Computed values

methylated amorphous SiO2 as a model for SiOCH, with 2.8 Si–CH3 nm⁻² and 1.4 OH nm⁻², reaction O-H* + SiPh(OMe)3 → O-SiPh(OMe)2* + MeOH (SiPh(OMe)3 = trimethoxy(phenyl)silane), 1.45 nm² supercell by r2SCAN+rVV10 (remark: one patch of a glass that a learned potential made; the slab may have a lower form) -> H–O separation at the saddle point for the bond that forms 1.09 angstrom, Si–O separation at the saddle point for the bond that forms 2.12 angstrom, dTS(O–H) of the bond cleaved in the reaction 1.35 angstrom, dTS(Si–O) of the bond cleaved in the reaction 1.78 angstrom, lower bound for the imaginary normal-mode frequency of the first-order saddle point 489 cm-1, ΔZPE‡ relative to the separated reactants 0.01 eV
amorphous HfO2 surface bearing 6.7 OH groups per nm², reaction OH* + iPrOH → OiPr* + H2O (iPrOH = isopropanol), 1.19 nm² supercell by r2SCAN+rVV10 (remark: one patch of a glass that a learned potential made) -> H–O separation at the saddle point for the bond that forms 1.24 angstrom, Hf–O separation at the saddle point for the bond that forms 2.21 angstrom, dTS(O–H) of the bond cleaved in the reaction 1.18 angstrom, dTS(Hf–O) of the bond cleaved in the reaction 2.32 angstrom, lower bound for the imaginary normal-mode frequency of the first-order saddle point 594 cm-1, ΔZPE‡ relative to the separated reactants -0.07 eV
amorphous Al2O3 with 7.2 OH per nm², reaction OH* + aniline → NHPh* + H2O, 1.11 nm² cell by r2SCAN+rVV10 (remark: one patch of a glass that a learned potential made; the slab has a lower form) -> H–O separation at the saddle point for the bond that forms 1.21 angstrom, Al–N separation at the saddle point for the bond that forms 1.96 angstrom, dTS(N–H) of the bond cleaved in the reaction 1.31 angstrom, dTS(Al–O) of the bond cleaved in the reaction 2.01 angstrom, lower bound for the imaginary normal-mode frequency of the first-order saddle point 953 cm-1, ΔZPE‡ relative to the separated reactants -0.05 eV
hydroxylated monoclinic ZrO2(-111) with 4.5 bridging OH nm⁻², reaction BuSH → SBu* + H* (by S-H scission; BuSH = butanethiol), 1.33 nm² supercell by r2SCAN+rVV10 -> H–O separation at the saddle point for the bond that forms 1.36 angstrom, S–Zr separation at the saddle point for the bond that forms 2.79 angstrom, dTS(S–H) of the bond cleaved in the reaction 1.52 angstrom, lower bound for the imaginary normal-mode frequency of the first-order saddle point 457 cm-1
Cu2O(100) with 5.6 bridging OH per nm² (a model of copper's native oxide), reaction OH* + AcOH → OAc* + H2O (AcOH = acetic acid), 1.43 nm² cell by r2SCAN+rVV10 -> H–O separation at the saddle point for the bond that forms 1.40 angstrom, Cu–O separation at the saddle point for the bond that forms 2.06 angstrom, dTS(O–H) of the bond cleaved in the reaction 1.07 angstrom, shorter of the two scissile copper–oxygen bond distances at the transition state 1.85 angstrom, copper–oxygen distance in the transition state for the longer of the two such bonds broken in the reaction 2.10 angstrom, lower bound for the imaginary normal-mode frequency of the first-order saddle point 73 cm-1
AlN(0001) with every outermost Al atom capped, 75% by NH2 and 25% by NH3, reaction N-H* + MoOF4 → N-MoF4(OH)*, 1.00 nm² supercell by r2SCAN+rVV10 (remark: other bonds change too; the polar slab has an unscreened field) -> H–O separation at the saddle point for the bond that forms 1.25 angstrom, Mo–N separation at the saddle point for the bond that forms 1.83 angstrom, dTS(N–H) of the bond cleaved in the reaction 1.24 angstrom, lower bound for the imaginary normal-mode frequency of the first-order saddle point 960 cm-1
W native oxide, modeled as a-WO3 with 4.1 OH/nm², reaction BuSH → SBu* + H* (by S-H scission; BuSH = butanethiol), 1.46 nm² supercell by r2SCAN+rVV10 (remark: one patch of a glass that a learned potential made) -> H–O separation at the saddle point for the bond that forms 1.26 angstrom, S–W separation at the saddle point for the bond that forms 2.56 angstrom, dTS(S–H) of the bond cleaved in the reaction 1.57 angstrom, lower bound for the imaginary normal-mode frequency of the first-order saddle point 911 cm-1
amorphous Si3N4 with 4.3 NH2 and 4.3 NH per nm², reaction N-H* + SiMe3(OMe) → N-SiMe3* + MeOH (SiMe3(OMe) = methoxytrimethylsilane), 1.16 nm² cell by r2SCAN+rVV10 (remark: one patch of a glass that a learned potential made; the slab has a lower form) -> H–O separation at the saddle point for the bond that forms 1.62 angstrom, Si–N separation at the saddle point for the bond that forms 1.86 angstrom, dTS(N–H) of the bond cleaved in the reaction 1.05 angstrom, dTS(Si–O) of the bond cleaved in the reaction 2.38 angstrom, lower bound for the imaginary normal-mode frequency of the first-order saddle point 122 cm-1, ΔZPE‡ relative to the separated reactants 0.05 eV
amorphous TiO2 surface bearing 4.1 OH groups per nm², reaction O-H* + RuO4 → O-RuO3(OH)*, 1.46 nm² supercell by r2SCAN+rVV10 (remark: one patch of a glass that a learned potential made) -> H–O separation at the saddle point for the bond that forms 1.17 angstrom, Ru–O separation at the saddle point for the bond that forms 2.15 angstrom, dTS(O–H) of the bond cleaved in the reaction 1.25 angstrom, lower bound for the imaginary normal-mode frequency of the first-order saddle point 1297 cm-1, ΔZPE‡ relative to the separated reactants -0.05 eV